Simulation summary

In2Hg3Se6 (R3) was studied in r2SCAN+rVV10, where its net moment equals 0.00 μB per atom.

Within r2SCAN+rVV10, CdHgMg2S4 (I-4) is found to have a net moment of 0.00 μB per atom.